DFT results

Cd2BaF6 [P-31m, No. 162] / r2SCAN meta-GGA / effective hole mass parallel to the ab plane: 9.4 m_0 / hole effective mass along the c axis: 17 m_0
VSrCsF6 [Imma, No. 74] / r2SCAN+U / hole effective mass along the c axis: 41 m_0
PuSc2Rb3S6 [C2/m, No. 12] / r2SCAN+rVV10 / mh* along a: 27 m_0 / hole effective mass along b: 31 m_0
AgZr2P3O12 [R-3c, No. 167] / r2SCAN meta-GGA / effective hole mass parallel to the ab plane: 6.8 m_0 / hole effective mass along the c axis: 2.8 m_0
Ti3BrCl7 [P1, No. 1] / r2SCAN+U+rVV10 / hole effective mass mh* at 2° from [010]: 8.7 m_0
Ag3I2Cl [P3m1, No. 156] / r2SCAN+rVV10 / effective hole mass parallel to the ab plane: 0.75 m_0 / hole effective mass along the c axis: 12 m_0
C12H5Cl5 [P-1, No. 2] / r2SCAN+rVV10 / mh* along [011]: 2.7 m_0 / effective mass of holes at 2° to the bc-plane normal: 5.7 m_0 / hole mass mh at 24 degrees from [01−1]: 22 m_0
C23H16O [P-1, No. 2] / r2SCAN+rVV10 / m* of holes at 8° from the c-axis: 5.8 m_0 / effective mass of holes at 8° to the bc-plane normal: 10 m_0
Mn3O2F4 [C2, No. 5] / r2SCAN+U / hole mass mh at 11 degrees from [10−1]: 0.83 m_0 / hole effective mass along b: 3.1 m_0 / effective mass of holes at 23° to the bc-plane normal: 11 m_0
C3H6N2O2S [P21/c, No. 14] / r2SCAN+rVV10 / hole effective mass along b: 5.7 m_0 / mh* along a: 6.9 m_0 / effective hole mass along the ab-plane normal: 11 m_0
Al17O21N3 [P1, No. 1] / r2SCAN meta-GGA / hole effective mass at 7° from the c* axis: 5.9 m_0 / hole effective mass mh* at 40° from [010]: 8.3 m_0 / m* of holes at 40° from the a-axis: 37 m_0
weberite-type La3TaO7 [Cmcm] / r2SCAN meta-GGA / mh* along a: 1.1 m_0 / hole effective mass along the c axis: 4.5 m_0 / hole effective mass along b: 5.3 m_0
Re2MgBa3O9 [P-3m1, No. 164] / r2SCAN meta-GGA / effective hole mass parallel to the ab plane: 1.5 m_0 / hole effective mass along the c axis: 12 m_0
NaDyIn2Cl6 [R3] / r2SCAN+rVV10 / effective hole mass parallel to the ab plane: 3.5 m_0 / hole effective mass along the c axis: 1.5 m_0
K3TbGe3O8(OH)2 [Pnma] / r2SCAN meta-GGA / hole effective mass along the c axis: 9.6 m_0 / mh* along a: 22 m_0 / hole effective mass along b: 42 m_0
MgY2Se4 [Pnma, No. 62] / r2SCAN+rVV10 / mh* along a: 0.36 m_0 / hole effective mass along b: 0.79 m_0 / hole effective mass along the c axis: 1.2 m_0